When orthorhombic Ti₅As₂S in Pbam is calculated with PET-MAD-S 1.6 (machine-learned potential), the wavenumber of the lowest-lying optical phonon at the Brillouin zone centre (negative if imaginary) is 88.69 cm-1.

We ran PBEsol on Mg8AuAl2 in Immm and found that its wavenumber of the lowest-lying optical phonon at the Brillouin zone centre (negative if imaginary) is 41.56 cm-1.

We ran rVV10 on monoclinic Hf₅SSe₈Te in Cm and found that its wavenumber of the lowest-lying optical phonon at the Brillouin zone centre (negative if imaginary) is 46.07 cm-1.

When tetragonal In₂GaAlTe₄ in I4̄2m is calculated with PBEsol, the wavenumber of the lowest-lying optical phonon at the Brillouin zone centre (negative if imaginary) is -31.49 cm-1.

We ran rVV10 on monoclinic HfSn₃S₄Se₄ in Cm and found that its wavenumber of the lowest-lying optical phonon at the Brillouin zone centre (negative if imaginary) is 50.69 cm-1.

We ran PET-OMAD-S+D3(BJ) (machine-learned potential) on monoclinic Ga₂TeS in C2/m and found that its wavenumber of the lowest-lying optical phonon at the Brillouin zone centre (negative if imaginary) is 49.82 cm-1.

When hexagonal ZrAgAl in P6̄m2 is calculated with PBEsol, the wavenumber of the lowest-lying optical phonon at the Brillouin zone centre (negative if imaginary) is 107.8 cm-1.

We ran PBEsol on tetragonal PdPtGe in P4/nmm and found that its wavenumber of the lowest-lying optical phonon at the Brillouin zone centre (negative if imaginary) is 60.23 cm-1.

We ran PET-OMat-S (machine-learned potential) on orthorhombic LaAuGaAl₂ in Imm2 and found that its wavenumber of the lowest-lying optical phonon at the Brillouin zone centre (negative if imaginary) is 60.74 cm-1.

We ran rVV10 on orthorhombic ZrSnS₃Se in Pmn2₁ and found that its wavenumber of the lowest-lying optical phonon at the Brillouin zone centre (negative if imaginary) is 23.04 cm-1.

When monoclinic NaCoNi₂O₆ in C2/m is calculated with PBEsol, the wavenumber of the lowest-lying optical phonon at the Brillouin zone centre (negative if imaginary) is 107.0 cm-1.

We ran PET-OMAD-S (machine-learned potential) on VPt4 in I4/m and found that its wavenumber of the lowest-lying optical phonon at the Brillouin zone centre (negative if imaginary) is 101.0 cm-1.

We ran PBEsol on orthorhombic WCoPt in Imm2 and found that its wavenumber of the lowest-lying optical phonon at the Brillouin zone centre (negative if imaginary) is 123.5 cm-1.

We ran MACE-MPA-0 (machine-learned potential) on monoclinic YSc₂N₃ in P2₁/m and found that its wavenumber of the lowest-lying optical phonon at the Brillouin zone centre (negative if imaginary) is 140.0 cm-1.

When monoclinic Na₃VBr₆ in C2 is calculated with PBEsol, the wavenumber of the lowest-lying optical phonon at the Brillouin zone centre (negative if imaginary) is 37.17 cm-1.

When trigonal CsTlTe in P3m1 is calculated with PBEsol, the wavenumber of the lowest-lying optical phonon at the Brillouin zone centre (negative if imaginary) is 57.02 cm-1.